Task: estimate the r2SCAN+rVV10 with HSE06 band edges result for P63mc BeO(11-20) on F-43m SiC(110).
Answer: barrier height for holes going from the film to the substrate -3.21 eV and barrier height for electrons going from the substrate to the film 4.16 eV

Task: estimate the r2SCAN+rVV10 with HSE06 band edges result for BaI2(100) covered by ScAs(100) (remark: this method failed a lab check: a barrier's change between two metals on one substrate).
Answer: Φ_Bn 1.63 eV and Φ_Bp 2.27 eV

Q: What does r²SCAN give for crystalline IrRe on amorphous Al2O3 with 7 O/nm² between them (remark: a learned potential made the glass)?
A: The vacuum WF of the gate electrode with the dielectric removed is 6.128 eV and the unrelaxed W_ad is 1.396 J m⁻².

Q: What does HSE06+SOC give for an InAs0.375Sb0.625/AlSb heterostructure, strained to AlSb (001) (remark: a layer has next to no gap)?
A: The barrier height for electrons going from the first layer to the second layer is 1.152 eV, the barrier height for holes going from the first layer to the second layer is 0.419 eV, the calculated energy gap of the first layer is -0.027 eV and the calculated energy gap of the second layer is 1.543 eV.

Q: What does r2SCAN+rVV10 with HSE06 band edges give for ScAlN2(010) [wurtzite (10-10)] covered by Ta2N(10-10) (remark: this method failed a lab check: a barrier's change between two metals on one substrate)?
A: The Φ_Bn is 1.91 eV and the Φ_Bp is 2.30 eV.

Q: What does r2SCAN with HSE06 band edges give for FeAs on a ZnO(0001) substrate (remark: this method failed its lab check)?
A: The Φ_Bn is -0.15 eV and the Φ_Bp is 2.65 eV.

Task: estimate the HSE06+SOC result for a ZnS0.4375Se0.5625/Al0.25Ga0.75As heterostructure, strained to GaAs (110).
Answer: barrier height for holes going from the first layer to the second layer -0.989 eV, calculated energy gap of the first layer 2.427 eV and calculated energy gap of the second layer 1.624 eV

Task: estimate the r²SCAN result for a-ZrO2 with a crystalline Hf3TiN4 overlayer, with 4.5 O/nm² at the interface (remark: a learned potential made the glass; this method failed its lab check).
Answer: metal gate effective work function 3.919 eV

Q: What does r2SCAN+rVV10 give for P21/c La2SiO5(10-1) on I4/mmm BaO2(001)?
A: The separation work is 0.60 J m⁻², the shortest interatomic distance across the interface is 2.51 angstrom and the interfacial dipole is 0.64 eV.

Task: estimate the r2SCAN+rVV10 result for the Y5Ge3(10-10)/hexagonal MoTe2(0001) interface (remark: this method failed a lab check: work of separation).
Answer: separation work 1.23 J m⁻²

Q: What does a dielectric-dependent hybrid+SOC give for Sr0.5Ca0.5HfO3/KTaO3 on KTaO3(001) (remark: this method failed a lab check: barrier for electrons)?
A: The barrier height for electrons going from the first layer to the second layer is -2.454 eV.

Q: What does r²SCAN give for Ni2B on a Ge(001) substrate?
A: The interface energy per unit area is 1.17 J m⁻².

Q: What does a dielectric-dependent hybrid+SOC give for a K0.5Ag0.5NbO3/YScO3 heterostructure, strained to GdScO3 (001) (remark: this method failed a lab check: barrier for electrons)?
A: The barrier height for electrons going from the first layer to the second layer is 3.521 eV.

Task: estimate the r2SCAN+rVV10 result for the LiF(110)/Pt(111) interface.
Answer: equilibrium interface separation d_eq 2.57 angstrom

Q: What does r²SCAN give for an a-Ta0.6Si0.4O2.3/GaN stack (remark: a learned potential made the glass)?
A: The dielectric layer mass density is 5.042 g/cm3 and the optical dielectric constant of the insulator is 3.119.

Task: estimate the r2SCAN with HSE06 band edges result for a-HfO2 with a crystalline HfNb overlayer, with 4.5 O/nm² at the interface (remark: a learned potential made the glass; doubtful).
Answer: Φ_Bp 4.388 eV

Task: estimate the r²SCAN result for La on an In2AsP(110) substrate.
Answer: interface energy per unit area -3.69 J m⁻²

Q: What does r2SCAN+rVV10 give for the β-gallia-structured Ga2O3(100)/Tl(0001) interface?
A: The equilibrium interface separation d_eq is 2.94 angstrom.

Q: What does r2SCAN+rVV10 with HSE06 band edges give for P-31c Ti3O(10-10) on R-3 ZnPdF6(01-12) (remark: this method failed a lab check: a barrier's change between two metals on one substrate)?
A: The Φ_Bn is 0.82 eV and the Φ_Bp is 3.08 eV.

Q: What does r2SCAN+rVV10 give for the Ta2C(01-11)/KLuS2(10-14) interface (remark: this method failed a lab check: work of separation)?
A: The separation work is 1.05 J m⁻².

Q: What does r2SCAN+rVV10 give for P-3m1 Ge2As2Te5(0001) on P42/nmc ZrO2(101)?
A: The separation work is 0.35 J m⁻², the shortest interatomic distance across the interface is 3.03 angstrom and the interfacial dipole is -0.23 eV.

Task: estimate the r2SCAN+rVV10 result for the YB4(100)/CuBr(111)A interface (remark: this method failed a lab check: work of separation).
Answer: separation work 2.35 J m⁻²

Task: estimate the r2SCAN with hybrid band edges result for an a-Sr0.7Mg0.3O/GaN stack (remark: a learned potential made the glass; this method failed a lab check: barrier for electrons).
Answer: electron injection barrier 1.192 eV

Task: estimate the r2SCAN+rVV10 with HSE06 band edges result for the BeO(10−10)/Tl(0001) interface.
Answer: Φ_Bn 4.50 eV